a Si vacancy near the interface of SiO2 on Si(111), 0.9 Å into the Si from interface 1, at a site bonded to 1 O + 3 Si / TASK (remark: one site in one model; shallow levels aren't counted; probably a metastable form) / most stable charge state for a Fermi level at the Si conduction-band edge -1 e